[r2SCAN+rVV10] Mg2TeSe (P3m1), small electron polaron (remark: no self-trapped carrier was found): trapping energy = 0.00 eV